Calculated properties

When N on O's site with added H near the interface of amorphous SiO2 on amorphous InGaZnO4 (3.0 Å into the amorphous InGaZnO4 from interface 1) is calculated with DFT (r2SCAN) (remark: one site in one model; includes a wider rearrangement of the stack; an unsure charge correction; the passivant doesn't stay bonded at the defect; not checked against measurements), the binding energy (positive if bound) relative to interstitial H 6.0 Å into the amorphous InGaZnO₄, Fermi level at the VBM of amorphous InGaZnO₄ is 0.16 eV and the E_b (positive if bound) vs. interstitial H 6.0 Å into amorphous InGaZnO₄, E_F at mid-gap of amorphous InGaZnO₄ is 0.16 eV. We ran r2SCAN+rVV10 on the reaction O-Al(NMe2)2* + NH3 → O-Al(NH2)(NMe2)* + HNMe2 (co-reactant's ligand exchange; following O-H* + Al(NMe2)3 → O-Al(NMe2)2* + HNMe2; the grafted Al is bonded to one O and one OH of the surface) on α-cristobalite SiO₂(101) surface with 4.9 single silanol groups/nm² (1.63 nm² cell) and found that its change in zero-point energy from isolated reactants to isolated products is 0.11 eV. When a Ga atom (bonded to 4 O; 3.00 Å from the defect) at interstitial H (charge -1; as H on metal; nearest metals Zn at 1.8 Å, In at 1.9 Å, Ga at 2.6 Å, Ga at 3.0 Å and In at 3.0 Å) in amorphous In-Ga-Zn-O (In:Ga:Zn = 3:2:1) is calculated with LAK on r2SCAN geometries (remark: such values missed their lab check; a learned potential made the glass; usually not the lowest form at this charge), the ⁷¹Ga quadrupole coupling constant (C_Q) is -8.6 MHz. We ran ωB97X-D3(BJ) on Ru(CO)₃ + PH₃ → RuH(PH₂)(CO)₃ (gas phase, oxidative addition) and found that its reaction entropy change ΔS at 298 K and a pressure of 1 bar is -158.1 J/(mol K) and its zero-point vibrational energy contribution to the heat of reaction is 8.3 kJ mol⁻¹.